Simulation summary

Within HISS, an O vacancy near the interface of HfO2/SiO2 on Si(001) (0.4 Å into the amorphous SiO2 from interface 3, the second interface of SiO2 with HfO2, at a site bonded to 2 Hf + 1 Si) (remark: one site in one model; shallow levels aren't counted) is found to have a Fermi-level-independent charge state within the band gap of Si of 0.00 e.